DFT results

Q: What does PBEsol on HSE06 geometries give for the Sc_Al–V_N pair in AlN (charge -2, spin 1/2, about C1 symmetry, nucleus: Al with 3 N at 1.95 to 1.98 Å, 2.77 Å from the atom with the most spin)?
A: The quadrupole coupling eQVzz/h of ²⁷Al is -5.03 MHz and the net spin on the atom (in its Voronoi cell) is 0.164 electrons.

Task: estimate the PBEsol on HSE06 geometries result for the Ca_Al–Hf_Al pair in alpha-Al2O3 [#167] (charge +1, spin 1/2, about C1 symmetry, nucleus: Al with 6 O at 1.80 to 2.01 Å, 1.97 Å from the atom with the most spin).
Answer: quadrupole coupling eQVzz/h of ²⁷Al 4.69 MHz and net spin on the atom (in its Voronoi cell) -0.005 electrons